Computed values

## rhombohedral Cs2HF in R-3m, +1.2% uniaxial strain parallel to [0001]
r²SCAN+rVV10 results
calculated smallest valence-to-conduction band gap at the same k-point: 3.745 eV

## rhombohedral Bi4Te2Se in R-3m, -0.8% uniaxial strain parallel to [1-100]
PBE+D3 results
remark: doubtful: the gap is so narrow that the bands may be crossed or inverted
calculated smallest valence-to-conduction band gap at the same k-point: 0.153 eV